Task: estimate the PBEsol on r2SCAN geometries result for an extra W atom in amorphous Ru50Zr50 (relaxed from the largest voids, mean over sites) (remark: the same calculation in r2SCAN missed its lab check; a learned potential made the glass; other atoms move most in some hops; single hops understate the barrier to diffusion).
Answer: lowest single-hop migration barrier 1.10 eV

Q: What does DFT-PBEsol give for the band of the Si-C stretch of CH3 bonded to Si (mixed with the wag of SiH2 bonded to C and Si; one mode per cell) at the reacting site after the step SiH3CH3(g) → SiH2CH3* + H* (at an adatom and the nearest rest atom (bare Si and bare Si)) on clean Si(111)-2×2 with adatoms (slab model with a cell area of 1.5 nm²) (remark: not checked against measurements; the product may have lower forms; rough, from few k-points)?
A: The total in-plane IR intensity per cell (both components added) is 19 km/mol.

Q: What does HSE06-D3//r2SCAN+rVV10 give for HfCp(NMe2)3 adsorbed on α-cristobalite SiO2(101) with 2.4 OSiMe3 and 2.4 OH per nm² (not dissociated, surface concentration 0.61E14 cm-2) (remark: not checked against measurements; distant slab atoms move, so it may depend on the cell's size; one of several forms of this termination)?
A: The E_ads (negative for stable adsorption) is -0.80 eV.

Task: estimate the DFT-PBEsol result for the tetragonal polymorph of Hf0.5Zr0.5O2 (P42/nmc) (polar-phase (001) in-plane lattice, ε∥ = -3%, this phase in its lowest-energy epitaxial orientation, single quasirandom Hf16Zr16O64 supercell) (remark: the same calculation in r2SCAN+rVV10 missed its lab check).
Answer: relative energy (polar Pca2_1 film = 0) 14.4 meV per formula unit

Q: What does DFT-r2SCAN give for a Si vacancy defect near the (001) Si/Si4O5N2 interface (on the Si side, 3.3 Å from interface 2, site with 4 Si nearest neighbors, Fermi level at the Si valence band maximum, Si reservoir) (remark: one site in one model; includes a wider rearrangement of the stack; not checked against measurements)?
A: The formation energy, charge state -2 is 4.52 eV.

Q: What does HSE06 on r2SCAN geometries give for an O atom (bonded to 1 In, 1 Ga and 2 Zn; 3.99 Å from the defect) at interstitial H (charge -1; as H on metal; nearest metals Ga at 1.6 Å, Ga at 2.1 Å, Zn at 2.9 Å, Ga at 3.2 Å and Ga at 3.2 Å) in amorphous multicomponent oxide with In, Ga and Zn cations in a mole ratio of 2:1:2 (remark: such values missed their lab check; a learned potential made the glass; usually not the lowest form at this charge)?
A: The ¹⁷O C_Q is 3.19 MHz.

Q: What does rev-vdW-DF2 give for the reaction Mo((CH3)3CN)2(N(CH3)2)2* → Mo(CH3C(CH2)(CH3)N)((CH3)3CN)(N(CH3)2)2* + H* on Mo/N-terminated β-Mo2N(001) (remark: this method missed its lab check; the program warned about an electronic state)?
A: The intrinsic activation energy of the surface step, from the adsorbed reactant is 0.73 eV and the transition-state level on the energy profile, with the gas-phase reactant as zero is -4.73 eV.

Q: What does rev-vdW-DF2//r2SCAN+rVV10 give for the reaction APTES → C9H22NO3Si* + H* (by N-H scission, opening one of the surface's Si-N bonds; APTES = (3-aminopropyl)triethoxysilane) on a-Si3N4 with an areal density of 4.3 per nm² for NH2 and 4.3 per nm² for NH (1.16 nm² periodic slab model) (remark: not checked against measurements; its edge-sharing tetrahedra may be unusually reactive; one patch of a glass that a learned potential made; the slab has a lower form)?
A: The reaction energy with the products still adsorbed and the surface annealed, referenced to the separated reactants is -1.07 eV.

Q: What does r2SCAN+rVV10 give for one Ni adatom on freestanding perfect h-BN monolayer with the in-plane lattice expanded by 2% biaxially (remark: not checked against measurements)?
A: The barrier to cross the sheet from its landing position is 4.76 eV.

Q: What does DFT-r2SCAN give for Pb on the Si site (Pb(Si)) in 4H-carborundum (at the 2b Wyckoff position with 4 C nearest neighbours, average distance 1.89 Å)?
A: The shortest Pb–C bond length, q = 0 is 2.14 angstrom and the magnitude of the Pb displacement from its lattice site for defect charge 0 is 0.01 angstrom.

Task: estimate the RPBE//rev-vdW-DF2 result for the reaction Al(C2H5)2(acac)* → Al(C2H5)(acac)* + C2H5* on Al/Sc-terminated Al3Sc(111) (acac: acetylacetonate) (remark: this method puts whole depositions too far uphill).
Answer: reaction energy for separately adsorbed reactants and products -0.28 eV

Task: estimate the DFT-r2SCAN result for an H atom (neighbours Zn at 1.64 Å (which has 3 O), Zn at 1.68 Å (3 O); nearest O at 2.85 and 2.92 Å) at an O vacancy holding two H (charge +1; as two H on metals; the missing O was bonded to 4 Zn; nearest metals Zn at 1.8 Å, Zn at 2.1 Å, Zn at 2.5 Å, Zn at 2.8 Å and Ga at 3.4 Å) in amorphous multicomponent oxide with In, Ga and Zn cations in a mole ratio of 1:3:6 (remark: a learned potential made the glass; the structure isn't a minimum in HSE06; this form is never the stable one in HSE06).
Answer: spin-up minus spin-down s-electron count in the atomic PAW sphere 0.001 electrons